r2SCAN+rVV10 predicts that SnS-structured monolayer GeSe (at +4% biaxial strain, uniform polarization reversal at fixed lattice, at the transition state) (remark: not checked against measurements) has a shortest Ge-Se distance (Ge with 5 neighbors) of 2.46 Å and a longest Ge-Se distance (Ge with 5 neighbors) of 3.60 Å.